TiTaAlC (P6_3mc)
functional: DFT (PBEsol)
average DOS within approximately ±0.4 eV of the Fermi level: 0.336 states/eV per atom
energy difference ΔE with respect to the P-3m1 arrangement having 0% dissimilar-atom pairs: -33.29 meV atom⁻¹

rock-salt barium sulfide, -1% uniaxial strain along [001]
functional: PW91
computed Eg^dir: 2.215 eV
experimental value: unstrained BaS (NaCl structure, Fm-3m): smallest direct gap 3.94 eV (2 K, at X)